crystal & method & remark & result \\
\hline
gas-phase reaction [CoI2]2 → 2 CoI2 & ωB97M(2)//PBE0-D3(BJ) & not checked against measurements; a ground state's spin is unsure; spin-orbit coupling is treated only roughly & ΔH$_{diss}$(298 K) 137.0 kJ mol⁻¹ \\
the gas-phase reaction [Zn(OEt)2]2 → 2 Zn(OEt)2 & ωB97M(2)//PBE0-D3(BJ) & not checked against measurements & ΔH$_{diss}$(298 K) 173.1 kJ mol⁻¹ \\
gas-phase reaction [BHCl2]2 → 2 BHCl2 & PBE0-D3(BJ) & not checked against measurements & ΔH$_{diss}$(298 K) 29.5 kJ mol⁻¹; ΔS$_{rxn}$ at 298 K and 1 bar 183 J/(mol K) \\
the gas-phase reaction [Ti(OiPr)4]2 → 2 Ti(OiPr)4 & ωB97M-V//PBE0-D3(BJ) & not checked against measurements & ΔH$_{diss}$(298 K) 98.0 kJ mol⁻¹; reaction Gibbs energy, Δ$_r$G, at T = 298 K and p = 1 bar 22 kJ mol⁻¹; reaction Gibbs energy, Δ$_r$G, at T = 500 K and p = 1 bar -28 kJ mol⁻¹; reaction Gibbs energy, Δ$_r$G, at T = 700 K and p = 1 bar -74 kJ mol⁻¹ \\
the gas-phase reaction [Y(NHtBu)3]2 → 2 Y(NHtBu)3 & ωB97M-V//PBE0-D3(BJ) & not checked against measurements & ΔH$_{diss}$(298 K) 259.9 kJ mol⁻¹; reaction Gibbs energy, Δ$_r$G, at T = 298 K and p = 1 bar 201 kJ mol⁻¹; reaction Gibbs energy, Δ$_r$G, at T = 500 K and p = 1 bar 158 kJ mol⁻¹; reaction Gibbs energy, Δ$_r$G, at T = 700 K and p = 1 bar 116 kJ mol⁻¹ \\
gas-phase reaction [VF4]2 → 2 VF4 & r2SCAN-D4//PBE0-D3(BJ) & not checked against measurements; a ground state's spin is unsure & ΔH$_{diss}$(298 K) 52.1 kJ mol⁻¹ \\
the gas-phase reaction [Nb(OMe)5]2 → 2 Nb(OMe)5 & ωB97M(2)//PBE0-D3(BJ) & not checked against measurements & ΔH$_{diss}$(298 K) 150.6 kJ mol⁻¹ \\
the gas-phase reaction [Sc(SiMe3)3]2 → 2 Sc(SiMe3)3 & r2SCAN-D4//PBE0-D3(BJ) & not checked against measurements & ΔH$_{diss}$(298 K) 364.2 kJ mol⁻¹ \\
the gas-phase reaction [TiCl4]2 → 2 TiCl4 & CCSD(T)//PBE0-D3(BJ) & not checked against measurements; the dimer is a loose pair & ΔH$_{diss}$(298 K) 11.6 kJ mol⁻¹ \\
gas-phase reaction [Al(OH)3]2 → 2 Al(OH)3 & PBE0-D3(BJ) & not checked against measurements & ΔH$_{diss}$(298 K) 240.4 kJ mol⁻¹; ΔS$_{rxn}$ at 298 K and 1 bar 163 J/(mol K) \\
gas-phase reaction [MnI2]2 → 2 MnI2 & r2SCAN-D4//PBE0-D3(BJ) & not checked against measurements; a ground state's spin is unsure & ΔH$_{diss}$(298 K) 143.1 kJ mol⁻¹ \\
gas-phase reaction [LiI]2 → 2 LiI & ωB97M(2)//PBE0-D3(BJ) & - & ΔH$_{diss}$(298 K) 185.1 kJ mol⁻¹ \\